DFT results

1. tetragonal AlNb2 (space group I4/mmm): r2SCAN total magnetic moment per atom 0.24 Bohr magnetons per atom
2. trigonal zirconium monochloride (space group P-3m1): r²SCAN+rVV10 (remark: the magnetic order is undecided) total magnetic moment per atom 0.07 Bohr magnetons per atom
3. rhombohedral Hg7Sb2 (space group R-3m): r²SCAN+rVV10 total magnetic moment per atom 0.00 Bohr magnetons per atom
4. orthorhombic Na2NiO2 (space group Immm): r²SCAN+rVV10 total magnetic moment per atom 0.00 Bohr magnetons per atom